First-principles data

[GGA-PBEsol] ScLaP2 [R-3m, #166], using the LaYP2 cell parameters: density of states N(E) averaged over approximately E_F ± 0.2 eV = 0.132 states/eV per atom